Relaxed structures from a DFT study of a Si dangling bond (backed by two C and one O) near the interface of SiO2 on 3C-SiC(001)

They can include metastable forms and reference structures, such as a clean host or a free molecule. Learned potentials proposed many of the starting structures, and made any amorphous part.

A reaction's end (C78H5O74Si115, net moment 1 μB), relaxed in r2SCAN:
272
Lattice="11.1075 0 0 0 11.1075 0 -0.1106 0.0159 25.7535" pbc="T T T"
O 9.467 7.99 0.012
O 4.94 9.193 0.015
Si 0.574 4.378 0.491
Si 3.514 5.713 0.471
Si 7.904 4.889 0.55
Si 5.781 7.931 0.6
Si 8.62 9.254 0.596
Si 6.665 0.994 0.749
Si 2.716 1.559 0.661
Si 10.995 0.103 0.812
Si 9.389 2.436 0.81
Si 5.163 3.355 0.821
Si 10.236 6.851 0.832
Si 1.485 8.861 0.762
Si 4.192 10.29 0.896
C 2.077 5.064 1.547
C 4.615 6.837 1.6
C 6.478 4.295 1.725
C 7.207 8.57 1.665
C 1.271 0.937 1.758
C 8.047 1.674 1.839
C 3.827 2.521 1.815
C 10.647 3.425 1.761
C 8.927 5.933 1.764
C 0.401 7.757 1.812
C 9.716 10.26 1.778
C 5.503 0.042 1.875
C 2.873 9.444 1.863
Si 2.924 3.837 2.787
Si 5.535 5.582 2.757
Si 1.273 6.399 2.772
Si 8.037 7.249 2.794
Si 3.76 8.091 2.808
Si 8.884 0.404 2.896
Si 4.658 1.295 2.948
Si 0.419 2.189 2.856
Si 7.254 3.009 2.889
Si 9.791 4.688 2.87
Si 10.602 8.996 2.891
Si 6.382 9.834 2.854
Si 2.071 10.74 2.918
C 10.216 1.295 3.928
C 1.677 3.024 3.95
C 4.23 4.718 3.863
C 11.089 5.562 3.906
C 6.771 6.427 3.905
C 2.521 7.232 3.911
C 9.319 8.106 3.923
C 5.07 8.954 3.902
C 3.362 0.449 4.001
C 5.951 2.168 3.977
C 8.522 3.853 3.972
C 0.781 9.861 3.963
C 7.631 10.662 3.983
Si 11.05 0.025 5.045
Si 6.789 0.858 5.048
Si 9.368 2.567 5.039
Si 5.075 3.451 5.015
Si 0.818 4.292 5.027
Si 7.64 5.147 5.016
Si 3.381 5.975 4.999
Si 10.208 6.836 5.001
Si 5.923 7.692 5.012
Si 1.657 8.54 5.004
Si 8.486 9.383 5.042
Si 4.223 10.241 5.027
Si 2.515 1.74 5.055
C 1.229 0.876 6.131
C 8.081 1.71 6.117
C 3.802 2.589 6.124
C 10.645 3.431 6.125
C 6.357 4.298 6.103
C 2.1 5.138 6.11
C 8.927 5.991 6.108
C 4.645 6.84 6.101
C 0.377 7.692 6.093
C 7.204 8.534 6.123
C 2.935 9.394 6.106
C 9.775 10.252 6.113
C 5.502 11.103 6.123
Si 8.928 0.423 7.2
Si 4.652 1.288 7.204
Si 0.381 2.149 7.223
Si 7.218 3.002 7.183
Si 2.944 3.861 7.209
Si 9.78 4.71 7.207
Si 5.499 5.568 7.194
Si 1.236 6.419 7.191
Si 8.072 7.265 7.212
Si 3.786 8.117 7.197
Si 10.638 8.974 7.191
Si 6.361 9.822 7.213
Si 2.08 10.686 7.203
C 3.359 0.434 8.298
C 10.202 1.271 8.293
C 5.949 2.144 8.271
C 1.664 3.01 8.309
C 8.493 3.842 8.285
C 4.221 4.719 8.286
C 11.068 5.572 8.294
C 6.777 6.405 8.288
C 2.498 7.281 8.286
C 9.371 8.127 8.292
C 5.066 8.97 8.294
C 0.797 9.828 8.29
C 7.662 10.674 8.288
Si 6.816 0.859 9.354
Si 2.512 1.725 9.393
Si 9.344 2.547 9.371
Si 5.092 3.429 9.353
Si 0.808 4.294 9.395
Si 7.627 5.118 9.369
Si 3.348 6.001 9.367
Si 10.226 6.857 9.392
Si 5.923 7.684 9.377
Si 1.642 8.557 9.392
Si 8.529 9.405 9.391
Si 4.21 10.253 9.382
Si 11.044 11.094 9.393
C 5.531 0.014 10.405
C 3.826 2.6 10.446
C 10.619 3.401 10.449
C 8.927 5.977 10.416
C 7.247 8.527 10.428
C 1.2 0.85 10.463
C 8.094 1.679 10.483
C 6.353 4.25 10.472
C 2.077 5.184 10.484
C 4.612 6.836 10.456
C 0.383 7.734 10.529
C 2.904 9.399 10.49
C 9.794 10.251 10.545
Si 4.699 1.297 11.488
Si 0.355 2.124 11.549
Si 2.97 3.909 11.526
Si 9.739 4.685 11.485
Si 5.464 5.555 11.533
Si 8.095 7.234 11.515
Si 6.387 9.824 11.454
Si 7.232 2.944 11.556
Si 1.223 6.463 11.632
Si 3.756 8.099 11.575
Si 2.057 10.71 11.563
Si 8.937 0.423 11.652
Si 10.644 8.986 11.694
C 3.405 0.473 12.516
C 1.699 2.986 12.511
C 6.781 6.398 12.523
C 5.101 9 12.483
C 8.477 3.841 12.61
C 10.991 5.54 12.568
C 7.627 10.607 12.632
C 5.981 2.08 12.678
C 4.202 4.748 12.698
C 9.356 8.03 12.734
C 10.184 1.333 12.823
C 2.478 7.283 12.845
C 0.802 9.925 12.822
Si 0.767 4.226 13.464
Si 5.969 7.732 13.511
Si 4.252 10.274 13.506
Si 2.674 1.803 13.577
Si 5.086 3.421 13.648
Si 7.489 5.07 13.61
Si 6.633 0.62 13.729
Si 9.444 2.807 13.829
Si 9.963 6.549 13.777
Si 8.351 9.254 13.752
Si 1.855 8.766 13.868
Si 0.198 0.275 13.951
Si 3.494 6.067 14.018
O 4.838 6.991 14.311
O 3.85 2.613 14.426
O 10.794 3.521 14.417
O 6.292 4.258 14.425
O 1.92 4.923 14.395
O 7.077 8.474 14.449
O 3.175 9.539 14.428
O 5.333 11.025 14.42
O 1.552 1.067 14.471
O 8.643 5.833 14.456
H 9.188 9.753 14.832
O 7.523 0.663 15.075
O 10.867 6.589 15.11
O 8.605 2.831 15.238
H 2.037 4.458 15.261
O 1.153 8.621 15.321
O 10.653 0.092 15.447
O 3.441 5.978 15.717
Si 7.909 1.728 16.206
Si 0.409 7.538 16.225
Si 10.573 0.799 16.911
O 0.25 2.219 16.928
O 2.058 4.206 16.912
O 6.595 2.14 17.041
H 5.862 9.616 16.995
Si 2.665 5.735 17.084
O 10.373 8.213 17.104
O 9.009 1.118 17.203
O 1.4 6.738 17.223
H 3.065 10.735 17.169
Si 1.185 3.168 17.823
O 5.613 4.311 17.977
O 5.934 9.611 17.953
O -0.019 10.955 18.11
O 5.996 6.955 18.233
Si 6.074 2.823 18.414
O 3.595 5.89 18.39
O 8.208 8.313 18.434
O 2.217 2.162 18.543
Si 9.739 7.892 18.552
Si 5.173 5.67 18.733
Si 6.63 8.367 18.711
O 0.329 4.105 18.822
O 9.829 6.3 18.858
O 4.818 2.041 19.125
O 7.361 2.912 19.392
O 10.539 8.843 19.617
Si 10.601 10.477 19.583
Si 3.308 2.211 19.726
Si 10.56 5.133 19.71
O 9.087 10.977 19.832
O 5.505 5.467 20.295
O 6.437 8.596 20.305
O 3.172 3.673 20.377
O 9.469 4.2 20.458
O 0.418 0.075 20.705
Si 8.192 3.242 20.743
O 0.415 5.965 20.708
O 6.676 0.059 20.889
O 2.821 1.184 20.882
O 2.079 8.255 20.865
O 4.314 9.805 21.148
Si 8.27 0.289 21.153
Si 5.916 9.773 21.287
O 8.612 1.845 21.446
Si 1.568 6.806 21.434
O 2.923 5.928 21.484
Si 1.566 0.573 21.734
O 7.221 4.01 21.76
Si 3.22 4.389 21.817
Si 5.951 4.985 21.767
Si 3.02 9.167 21.864
O 4.698 4.21 22.433
O 8.736 10.415 22.382
O 2.134 10.37 22.475
O 6.333 6.267 22.627
O 2.117 3.857 22.84
O 6.35 9.518 22.836
O 0.987 1.583 22.884
O 1.143 7.037 22.993
O 3.473 8.219 23.098
O 8.233 7.832 23.322
Si 7.895 9.423 23.361
Si 1.448 2.817 23.855
Si 7.152 6.76 23.902
Si 2.396 7.377 23.967
O 3.008 6.09 24.683
O 0.379 3.583 24.804
O 7.752 5.601 24.832
O 6.095 7.378 24.929
O 8.13 9.902 24.889
O 2.461 2.386 25.027
O 1.979 8.204 25.236
H 7.022 0.219 25.405
O 3.332 0.281 25.745
O 10.063 1.267 25.732
O 5.77 2.218 25.709
O 8.51 3.558 25.698
O 4.343 4.502 25.711
O 10.887 5.772 25.689
O 0.532 10.067 25.745

A reaction's end (C78H5O74Si115, net moment 1 μB), relaxed in r2SCAN:
272
Lattice="11.1075 0 0 0 11.1075 0 -0.1106 0.0159 25.7535" pbc="T T T"
O 9.473 7.994 0.007
O 4.949 9.203 0.015
Si 0.578 4.378 0.496
Si 7.895 4.889 0.544
Si 3.506 5.71 0.482
Si 5.774 7.929 0.598
Si 8.609 9.247 0.592
Si 2.722 1.569 0.667
Si 10.995 0.106 0.813
Si 6.674 1.005 0.753
Si 9.392 2.441 0.816
Si 5.165 3.362 0.826
Si 10.239 6.854 0.828
Si 1.496 8.866 0.754
Si 4.197 10.297 0.896
C 2.077 5.062 1.561
C 4.609 6.841 1.605
C 6.479 4.298 1.732
C 7.204 8.565 1.667
C 1.273 0.942 1.76
C 8.051 1.684 1.847
C 3.832 2.527 1.824
C 10.65 3.428 1.767
C 8.926 5.936 1.758
C 0.409 7.759 1.807
C 9.712 10.262 1.773
C 5.51 0.047 1.875
C 2.877 9.45 1.865
Si 2.927 3.84 2.797
Si 5.535 5.586 2.761
Si 1.276 6.403 2.776
Si 8.038 7.25 2.795
Si 3.76 8.096 2.812
Si 8.886 0.407 2.898
Si 0.421 2.193 2.861
Si 7.257 3.016 2.895
Si 9.791 4.694 2.87
Si 10.605 8.999 2.886
Si 6.384 9.835 2.855
Si 2.074 10.745 2.919
Si 4.664 1.3 2.952
C 10.218 1.298 3.933
C 4.233 4.722 3.871
C -0.018 5.568 3.91
C 6.773 6.43 3.91
C 2.522 7.238 3.917
C 9.322 8.109 3.923
C 5.072 8.959 3.908
C 3.366 0.453 4.004
C 5.955 2.173 3.984
C 1.679 3.027 3.957
C 8.525 3.86 3.978
C 0.782 9.865 3.964
C 7.634 10.665 3.986
Si 11.052 0.029 5.048
Si 9.371 2.572 5.044
Si 5.079 3.456 5.022
Si 0.82 4.297 5.032
Si 7.644 5.152 5.022
Si 3.383 5.981 5.005
Si 10.21 6.842 5.005
Si 5.926 7.697 5.016
Si 1.658 8.546 5.008
Si 8.491 9.387 5.045
Si 4.226 10.247 5.032
Si 6.794 0.863 5.053
Si 2.518 1.743 5.06
C 1.232 0.88 6.137
C 8.085 1.714 6.125
C 3.806 2.594 6.13
C 10.648 3.436 6.131
C 6.362 4.301 6.112
C 2.101 5.144 6.116
C 8.931 5.997 6.114
C 4.648 6.845 6.108
C 0.378 7.7 6.1
C 7.208 8.54 6.128
C 2.937 9.4 6.112
C 9.778 10.258 6.12
C 5.506 11.109 6.129
Si 8.933 0.429 7.209
Si 4.656 1.295 7.21
Si 0.384 2.154 7.23
Si 7.223 3.006 7.194
Si 2.946 3.866 7.214
Si 9.784 4.716 7.214
Si 5.504 5.572 7.2
Si 1.236 6.426 7.198
Si 8.078 7.272 7.216
Si 3.789 8.124 7.202
Si 10.64 8.982 7.201
Si 6.366 9.829 7.217
Si 2.083 10.693 7.211
C 3.362 0.444 8.304
C 10.207 1.279 8.305
C 5.953 2.147 8.284
C 1.667 3.016 8.316
C 8.502 3.846 8.296
C 4.224 4.723 8.292
C 11.069 5.578 8.304
C 6.785 6.41 8.293
C 2.499 7.288 8.293
C 9.373 8.134 8.301
C 5.071 8.979 8.298
C 0.799 9.839 8.302
C 7.666 10.679 8.298
Si 6.821 0.861 9.368
Si 2.514 1.732 9.402
Si 9.356 2.554 9.388
Si 5.093 3.434 9.361
Si 0.81 4.299 9.402
Si 7.639 5.125 9.376
Si 3.349 6.005 9.368
Si 10.225 6.864 9.403
Si 5.932 7.692 9.374
Si 1.642 8.565 9.399
Si 8.532 9.411 9.402
Si 4.215 10.264 9.385
Si 11.05 11.108 9.411
C 5.533 0.015 10.423
C 8.929 5.984 10.437
C 4.621 6.845 10.447
C 7.248 8.531 10.439
C 1.206 0.873 10.487
C 8.102 1.683 10.495
C 3.826 2.607 10.458
C 10.631 3.412 10.469
C 6.364 4.254 10.474
C 2.078 5.188 10.49
C 0.383 7.74 10.538
C 2.908 9.417 10.489
C 9.798 10.257 10.559
Si 4.7 1.303 11.502
Si 2.964 3.914 11.535
Si 9.758 4.695 11.51
Si 5.48 5.563 11.512
Si 8.09 7.242 11.534
Si 3.768 8.118 11.548
Si 6.389 9.821 11.473
Si 0.372 2.156 11.593
Si 7.242 2.949 11.564
Si 1.22 6.461 11.633
Si 2.061 10.724 11.575
Si 8.946 0.429 11.667
Si 10.644 8.989 11.707
C 3.405 0.484 12.533
C 6.763 6.406 12.548
C 5.097 8.986 12.509
C 1.719 3.023 12.575
C 8.487 3.847 12.616
C 11.001 5.557 12.601
C 7.629 10.608 12.644
C 5.988 2.09 12.688
C 4.217 4.754 12.671
C 10.204 1.339 12.838
C 2.499 7.3 12.798
C 9.347 8.038 12.754
C 0.808 9.923 12.832
Si 4.246 10.28 13.517
Si 2.685 1.818 13.612
Si 0.839 4.301 13.606
Si 7.489 5.067 13.612
Si 5.952 7.727 13.566
Si 6.636 0.622 13.742
Si 5.092 3.427 13.66
Si 9.466 2.807 13.826
Si 3.563 6.114 13.847
Si 9.958 6.554 13.787
Si 8.344 9.261 13.775
Si 1.864 8.761 13.863
Si 0.211 0.275 13.975
O 3.873 2.622 14.442
O 6.288 4.273 14.438
O 4.83 6.982 14.441
O 3.175 9.536 14.438
O 5.329 11.03 14.425
O 1.564 1.065 14.494
O 10.781 3.548 14.458
O 8.631 5.832 14.474
O 7.069 8.477 14.48
H 9.184 9.747 14.858
O 7.525 0.623 15.084
O 10.841 6.546 15.141
O 8.581 2.774 15.197
O 2.999 5.646 15.293
O 1.167 8.553 15.303
O 10.669 0.065 15.465
Si 7.896 1.701 16.218
Si 0.444 7.478 16.234
H 9.156 4.362 16.548
Si 10.549 0.767 16.934
Si 2.631 5.547 16.865
O 6.546 2.038 17.027
O 0.18 2.204 16.966
O 2.107 4.031 16.98
H 5.936 9.609 16.955
O 8.979 1.052 17.202
O 1.442 6.61 17.152
O 10.482 8.193 17.166
O 8.731 4.258 17.407
H 8.116 4.998 17.453
Si 1.146 3.105 17.881
O 5.885 9.517 17.909
O 5.734 4.247 17.997
O 3.767 5.891 17.964
O -0.033 10.933 18.134
O 6.196 6.864 18.18
Si 6.065 2.721 18.415
O 8.261 8.41 18.378
O 2.089 2.031 18.638
Si 5.232 5.646 18.616
Si 9.77 7.925 18.59
Si 6.684 8.337 18.666
O 0.333 4.12 18.844
O 9.788 6.343 18.925
O 4.744 2.006 19.076
O 7.309 2.701 19.438
Si 10.607 10.504 19.627
Si 3.26 2.169 19.735
Si 10.495 5.104 19.706
O 10.527 8.871 19.682
O 9.109 11.044 19.884
O 5.366 5.538 20.225
O 3.12 3.666 20.312
O 6.449 8.544 20.258
O 9.415 4.136 20.425
O 0.456 0.085 20.731
Si 8.135 3.194 20.736
O 0.31 5.931 20.764
O 2.006 8.229 20.872
O 6.657 11.11 20.869
O 2.864 1.19 20.967
O 4.298 9.713 21.095
Si 8.235 0.288 21.187
Si 5.902 9.709 21.247
O 2.832 5.906 21.44
Si 1.478 6.784 21.447
O 8.521 1.843 21.552
O 7.146 4.069 21.643
Si 5.87 5.032 21.681
Si 1.597 0.55 21.78
Si 3.159 4.373 21.759
Si 3.004 9.109 21.843
O 4.645 4.226 22.362
O 8.7 10.388 22.396
O 2.163 10.329 22.489
O 6.268 6.276 22.596
O 2.086 3.822 22.806
O 6.318 9.456 22.803
O 1.004 1.532 22.948
O 1.102 7.026 23.019
O 3.465 8.147 23.065
O 8.202 7.794 23.323
Si 7.855 9.383 23.355
Si 1.455 2.805 23.867
Si 7.099 6.732 23.881
Si 2.375 7.358 23.967
O 2.949 6.066 24.704
O 0.385 3.575 24.815
O 7.701 5.574 24.815
O 6.06 7.357 24.925
O 8.069 9.864 24.887
O 2.484 2.416 25.042
O 2.02 8.241 25.223
H 7.06 0.246 25.409
O 3.333 0.289 25.748
O 10.061 1.27 25.736
O 5.772 2.224 25.715
O 8.516 3.563 25.702
O 4.351 4.515 25.717
O 10.891 5.77 25.691
O 0.533 10.069 25.747

A reaction's end (C78H5O74Si115, net moment 1 μB), relaxed in r2SCAN:
272
Lattice="11.1075 0 0 0 11.1075 0 -0.1106 0.0159 25.7535" pbc="T T T"
O 9.47 7.987 0.011
O 4.943 9.19 0.016
Si 0.577 4.376 0.491
Si 3.518 5.71 0.472
Si 7.906 4.886 0.551
Si 5.783 7.928 0.602
Si 8.622 9.251 0.596
Si 2.719 1.556 0.662
Si 10.997 0.101 0.812
Si 6.667 0.991 0.75
Si 9.391 2.433 0.811
Si 5.166 3.352 0.822
Si 10.238 6.848 0.832
Si 1.488 8.859 0.763
Si 4.195 10.287 0.897
C 2.08 5.062 1.547
C 4.618 6.834 1.601
C 6.481 4.292 1.726
C 7.21 8.568 1.665
C 1.274 0.934 1.758
C 8.05 1.672 1.839
C 3.83 2.518 1.816
C 10.65 3.422 1.761
C 8.929 5.93 1.764
C 0.404 7.754 1.813
C 9.719 10.258 1.777
C 5.505 0.039 1.876
C 2.875 9.441 1.864
Si 2.927 3.835 2.787
Si 5.538 5.579 2.757
Si 1.276 6.396 2.772
Si 8.04 7.246 2.794
Si 3.762 8.088 2.809
Si 8.886 0.401 2.896
Si 4.661 1.292 2.949
Si 0.421 2.186 2.856
Si 7.257 3.006 2.889
Si 9.793 4.685 2.87
Si 10.605 8.993 2.891
Si 6.384 9.831 2.855
Si 2.073 10.737 2.918
C 10.219 1.292 3.929
C 1.68 3.021 3.95
C 4.233 4.715 3.863
C -0.016 5.559 3.906
C 6.773 6.424 3.905
C 2.524 7.229 3.911
C 9.321 8.103 3.923
C 5.073 8.951 3.903
C 3.365 0.446 4.001
C 5.953 2.166 3.977
C 8.524 3.85 3.972
C 0.783 9.858 3.964
C 7.634 10.659 3.984
Si 11.052 0.022 5.045
Si 6.792 0.856 5.049
Si 9.37 2.564 5.039
Si 5.077 3.448 5.015
Si 0.821 4.289 5.027
Si 7.643 5.144 5.016
Si 3.383 5.972 4.999
Si 10.21 6.833 5.001
Si 5.926 7.689 5.012
Si 1.66 8.538 5.004
Si 8.489 9.38 5.042
Si 4.226 10.239 5.028
Si 2.517 1.737 5.055
C 1.232 0.873 6.131
C 8.084 1.707 6.117
C 3.805 2.586 6.124
C 10.648 3.428 6.125
C 6.36 4.295 6.103
C 2.102 5.135 6.11
C 8.93 5.988 6.109
C 4.647 6.837 6.101
C 0.38 7.689 6.093
C 7.207 8.531 6.123
C 2.938 9.391 6.106
C 9.777 10.249 6.113
C 5.505 11.1 6.123
Si 8.931 0.42 7.2
Si 4.654 1.285 7.204
Si 0.383 2.146 7.223
Si 7.22 2.999 7.183
Si 2.947 3.859 7.209
Si 9.782 4.707 7.207
Si 5.501 5.565 7.194
Si 1.238 6.416 7.191
Si 8.075 7.262 7.212
Si 3.789 8.114 7.197
Si 10.641 8.971 7.191
Si 6.363 9.819 7.213
Si 2.083 10.683 7.204
C 3.362 0.432 8.298
C 10.204 1.268 8.293
C 5.952 2.141 8.271
C 1.667 3.007 8.309
C 8.495 3.839 8.285
C 4.224 4.715 8.286
C 11.071 5.569 8.294
C 6.78 6.402 8.288
C 2.5 7.278 8.286
C 9.374 8.124 8.292
C 5.069 8.967 8.294
C 0.799 9.825 8.29
C 7.664 10.671 8.288
Si 6.819 0.855 9.354
Si 2.515 1.722 9.392
Si 9.347 2.544 9.371
Si 5.094 3.426 9.353
Si 0.81 4.291 9.394
Si 7.629 5.115 9.369
Si 3.351 5.998 9.367
Si 10.229 6.854 9.391
Si 5.926 7.681 9.377
Si 1.644 8.554 9.392
Si 8.531 9.402 9.39
Si 4.212 10.25 9.383
Si 11.046 11.091 9.393
C 5.534 0.011 10.405
C 3.829 2.598 10.446
C 10.621 3.399 10.448
C 8.93 5.974 10.415
C 7.25 8.525 10.428
C 1.203 0.847 10.462
C 8.096 1.676 10.482
C 6.355 4.247 10.471
C 2.079 5.181 10.484
C 4.614 6.833 10.455
C 0.386 7.731 10.529
C 2.907 9.396 10.489
C 9.796 10.248 10.545
Si 4.702 1.294 11.488
Si 0.357 2.121 11.548
Si 2.972 3.906 11.527
Si 9.742 4.683 11.483
Si 5.466 5.552 11.533
Si 8.098 7.231 11.515
Si 6.39 9.822 11.455
Si 7.234 2.941 11.555
Si 1.226 6.46 11.632
Si 3.759 8.096 11.575
Si 2.059 10.707 11.563
Si 8.94 0.42 11.651
Si 10.646 8.983 11.694
C 3.407 0.47 12.516
C 1.7 2.984 12.511
C 6.784 6.395 12.522
C 5.103 8.997 12.483
C 8.479 3.839 12.607
C 10.993 5.537 12.568
C 7.63 10.604 12.633
C 5.984 2.077 12.68
C 4.204 4.745 12.698
C 9.358 8.027 12.734
C 10.187 1.329 12.82
C 2.48 7.28 12.844
C 0.804 9.922 12.821
Si 0.768 4.222 13.465
Si 5.972 7.729 13.51
Si 4.253 10.271 13.506
Si 2.676 1.8 13.577
Si 5.088 3.418 13.648
Si 7.491 5.067 13.608
Si 6.636 0.616 13.732
Si 9.446 2.801 13.822
Si 9.965 6.545 13.777
Si 8.354 9.25 13.752
Si 0.2 0.272 13.95
Si 1.857 8.763 13.867
Si 3.498 6.064 14.017
O 4.84 6.989 14.311
O 3.852 2.61 14.425
O 10.793 3.516 14.416
O 6.293 4.256 14.424
O 1.92 4.92 14.397
O 7.079 8.471 14.449
O 3.176 9.537 14.428
O 5.333 11.022 14.419
O 1.554 1.063 14.47
O 8.644 5.829 14.455
H 9.192 9.749 14.832
O 7.521 0.65 15.082
O 10.865 6.584 15.114
O 8.599 2.818 15.225
H 2.042 4.452 15.261
O 1.153 8.615 15.319
O 10.654 0.092 15.446
O 3.447 5.969 15.716
Si 7.909 1.723 16.207
Si 0.412 7.532 16.225
Si 10.576 0.8 16.909
O 0.254 2.22 16.925
O 2.068 4.199 16.915
O 6.595 2.132 17.043
H 5.884 9.608 16.988
Si 2.672 5.73 17.083
O 10.381 8.21 17.109
O 9.013 1.121 17.204
H 8.526 4.613 17.209
O 1.406 6.731 17.22
Si 1.192 3.163 17.823
O 5.941 9.601 17.946
O 5.612 4.304 17.978
O -0.015 10.958 18.108
O 6.01 6.946 18.231
Si 6.076 2.817 18.417
O 3.603 5.892 18.388
O 8.217 8.311 18.441
O 2.218 2.152 18.543
Si 9.749 7.895 18.559
Si 5.18 5.666 18.733
Si 6.638 8.361 18.71
O 0.337 4.103 18.822
O 9.844 6.306 18.873
O 4.818 2.036 19.127
O 7.358 2.902 19.4
O 10.548 8.848 19.62
Si 10.606 10.482 19.582
Si 3.309 2.209 19.727
Si 10.568 5.127 19.713
O 9.091 10.98 19.831
O 5.511 5.463 20.294
O 6.436 8.591 20.303
O 3.17 3.673 20.373
O 9.475 4.192 20.455
O 0.422 0.083 20.704
Si 8.196 3.237 20.745
O 0.425 5.951 20.717
O 6.678 0.054 20.887
O 2.825 1.185 20.888
O 2.084 8.248 20.866
O 4.315 9.803 21.147
Si 8.273 0.286 21.153
Si 5.917 9.769 21.285
Si 1.576 6.799 21.438
O 8.613 1.841 21.452
O 2.934 5.926 21.49
Si 1.569 0.573 21.735
O 7.231 4.014 21.762
Si 3.226 4.384 21.816
Si 5.955 4.981 21.767
Si 3.022 9.164 21.864
O 4.705 4.197 22.427
O 8.738 10.409 22.38
O 2.133 10.367 22.473
O 6.327 6.263 22.63
O 2.124 3.853 22.841
O 6.352 9.513 22.835
O 0.99 1.58 22.888
O 1.149 7.034 22.996
O 3.477 8.22 23.1
O 8.233 7.827 23.321
Si 7.896 9.418 23.36
Si 1.453 2.815 23.856
Si 7.152 6.756 23.903
Si 2.402 7.375 23.968
O 3.015 6.089 24.684
O 0.383 3.582 24.804
O 7.753 5.597 24.832
O 6.098 7.376 24.93
O 8.132 9.897 24.888
O 2.464 2.385 25.029
O 1.983 8.202 25.238
H 7.026 0.215 25.406
O 3.334 0.278 25.746
O 10.066 1.264 25.732
O 5.772 2.214 25.71
O 8.513 3.556 25.699
O 4.346 4.499 25.712
O 10.89 5.77 25.689
O 0.535 10.064 25.746
